Simulation summary

Calculations on the (010) surface of orthorhombic V5Ir in Cmmm, no. 65 (slab thickness = 6.2 Å) with PBEsol yield a calculated E_gap of 0.00 eV. With r²SCAN, we obtain for orthorhombic La5RuSn2 in Pbam, no. 55 a formation enthalpy of -0.72 eV atom⁻¹.